Computed values

With r2SCAN with the RPA's correction, we obtain for a neutral Pd vacancy defect in Pd2Bi (space group I4/mmm, No. 139) a Pd vacancy formation energy with RPA correction of 0.77 eV. Calculations on SnIr2O6 (space group P-31m, No. 162) with hybrid DFT (HSE06) yield a computed bandgap energy of 0.15 eV.